First-principles data

Mn3BrCl7 (P3m1) by r²SCAN+U+rVV10 => energy of formation -1.27 eV per atom
Pb0.875Cr0.125S (Fm-3m), random alloy by r²SCAN+rVV10 => energy of formation -0.65 eV per atom
Ca0.25La0.75VO3 (#62), randomly substituted solid solution by r²SCAN+U => energy of formation -3.19 eV per atom
rock-salt SnP (Fm-3m) by r2SCAN meta-GGA => energy of formation 0.00 eV per atom